transition-state theory on rev-vdW-DF2//r²SCAN+rVV10 run on bare TiN(100), reaction WCl5 → WCl4* + Cl* at a full inhibitor layer of bis(dimethylamino)dimethylsilane (bound by SiMe2(NMe2)2 → SiC4H12N* + C2H6N*; 1.1 per nm²), less one molecule per cell,, 1.78 nm² cell, gas at 10 Pa (remark: not checked against measurements; its electronic state is in doubt; with estimated vibrations) finished: Arrhenius activation energy of the reaction from the adsorbed state at 400 °C = 0.97 eV, log10 of the forward rate constant from the adsorbed state (s⁻¹) at 400 °C = 6.0, common logarithm of the rate coefficient for the reverse process (per second) at 400 °C = 5.3, log10 of the one-way (forward) rate per site in s⁻¹ at 400 °C, with no reverse reaction = 4.0
HSE run on InGaZnO₄ in #10, gallium-site iridium, Ga and Zn ordered in rows, charge +3, spin 1/2, about Cs symmetry, nucleus: O with 1 Ir at 1.92 Å and 3 In at 2.30 to 2.33 Å, 1.92 Å from the atom with the most spin finished: local p-channel spin population (PAW-sphere projection) = 0.089 electrons
HSE06 on r²SCAN geometries run on amorphous In-Ga-Zn oxide (In:Ga:Zn = 2:1:3), O atom (neighbours Ga at 1.79 Å (which has 4 O), In at 2.15 Å (6 O), In at 2.16 Å (6 O); 3.67 Å from the defect) at an O vacancy (charge 0; the missing O was bonded to 1 In and 2 Zn; nearest metals In at 1.2 Å, Zn at 2.3 Å, Zn at 2.4 Å, In at 3.0 Å and Zn at 3.1 Å) (remark: such values missed their lab check; a learned potential made the glass; includes a lasting rearrangement of the glass) finished: C_Q (e²qQ/h) of ¹⁷O = 4.40 MHz, ηQ = 0.46
ωB97M-V//ωB97X-D3(BJ) run on gas-phase dissociation CuH(acac)⁻ → CuH + acac⁻, acac: acetylacetonato (remark: not checked against measurements; the double hybrid and the other functionals disagree) finished: E_diss at 0 K = 1.75 eV
binary-encounter-Bethe (BEB) theory on Hartree-Fock orbitals with an ωB97M-V threshold run on gaseous SiF2(OiPr), name: difluoro(isopropoxo)silicon (remark: not checked against measurements) finished: kiz (Maxwellian, Te = 2 eV) = 1.6e-16 m³/s, kiz (Maxwellian, Te = 3 eV) = 1.4e-15 m³/s, kiz (Maxwellian, Te = 5 eV) = 1.1e-14 m³/s, kiz (Maxwellian, Te = 10 eV) = 6.9e-14 m³/s
PBEsol on r²SCAN+rVV10 geometries run on rutile cell of 8 TiO₂ formula units in which 1 Al and 1 Ta occupy Ti sites, most stable configuration found, (101)-oriented film pseudomorphic on SnO₂, P1 symmetry, axes of the ideal rutile cell (remark: not checked against measurements; for one orientation of the dopants) finished: average Born effective charge of Ti along the a axis = 5.19 e, site-averaged b-axis Born effective charge of titanium = 5.16 e, mean titanium Born dynamical charge along c = 6.77 e, average Born effective charge of Al along the a axis = 3.49 e, site-averaged b-axis Born effective charge of aluminum = 3.66 e, mean aluminum Born dynamical charge along c = 4.29 e
HSE run on 4H-SiC, silicon-site chromium, 4H polytype, charge +1, spin 1/2, on the hexagonal site of Si, about C1 symmetry, nucleus: Si with 4 C at 1.88 to 1.91 Å, 3.1 Å from the atom with the most spin, mean of 3 alike finished: local spin population from Voronoi analysis = 0.005 electrons, site-projected net spin of s character (PAW sphere) = 0.002 electrons, local p-channel spin population (PAW-sphere projection) = 0.003 electrons, Nd↑ − Nd↓ in the atom's PAW sphere = -0.001 electrons
r²SCAN+rVV10 run on unsupported w-ZnO(0001) film (P6_3mc, 2 cation layers), bare, faces named by its polarization as cut (remark: not checked against measurements; the film left that phase as it relaxed, and what it became depends on the search) finished: interlayer spacing between cation layers 1 and 2 (numbered from the positively polarized surface) = 2.318 Å
optB88-vdW//rev-vdW-DF2 run on acac(ads) + N₂H₄(ads) → Hacac(ads) + NH₂NH(ads) on Mo(111), Hacac: acetylacetone (enol), acac: acetylacetonate (remark: not checked against measurements) finished: reaction energy with each species adsorbed separately = -0.07 eV
r²SCAN+rVV10 run on β-Si₃N₄(0001) surface with 6.0 NH₂ and 6.0 NH groups per nm², etch step (*N)Si(OH)3 + H2O(g) → *NH + Si(OH)4(g) (H2O breaking the last Si-N back bond; once the site has reacted with 2 H2O), periodic surface cell, 1.50 nm² in area (remark: not checked against measurements) finished: adsorption energy of the unreacted molecule (negative = exothermic) = -0.59 eV, reaction energy from the separated reactants to the separated products = -0.08 eV, E(adsorbed products) − E(separated reactants) = -1.32 eV, desorption energy (E_des) of the gas-phase product = 1.24 eV
r²SCAN+rVV10 run on α-cristobalite SiO2(101) with 2.4 OSiMe3 and 2.4 OH per nm², surface C atom (bonded to 3 H, and to C of the adsorbate; 0.2 Å below the adsorbate-free surface's top heavy atom) beside reacted acetic acid (turned into C3H7O2 (with CH3 from the slab, on Si)), coverage 0.61 per nm² (remark: one of several forms of this termination; other products may be lower) finished: internuclear distance of the carbon-hydrogen bond = 1.09 Å, C–C bond distance to the adsorbed species = 1.52 Å
HSE run on monoclinic ZrO₂, zirconium-site germanium, charge +1, spin 1/2, about C1 symmetry, nucleus: Zr with 7 O at 2.02 to 2.29 Å, 2.14 Å from the atom with the most spin finished: ⁹¹Zr quadrupole coupling constant CQ = -23.5 MHz, quadrupolar asymmetry parameter ηQ = 0.51, local spin population from Voronoi analysis = -0.015 electrons, site-projected net spin of s character (PAW sphere) = -0.003 electrons, local p-channel spin population (PAW-sphere projection) = -0.001 electrons, Nd↑ − Nd↓ in the atom's PAW sphere = -0.011 electrons